magnesium zinc arsenide (Mg2ZnAs2) in P3m1 was studied in HSE06 with spin-orbit coupling where it matters, averaged at 300 K, over all directions, where its direction-averaged hole mass from HSE06 equals 0.44 m_e.